We ran PET-MAD-S 1.6 (machine-learned potential) on monoclinic Ga3AlIn4N7P (Pm) (+3% biaxial strain in the (001) plane) and found that its cell volume per atom is 14.7 A^3/atom.
We ran rev-vdW-DF2 on orthorhombic TaBiSr2O6 (Pmm2) (remark: doubtful) and found that its average electron effective mass is 2.93 m₀.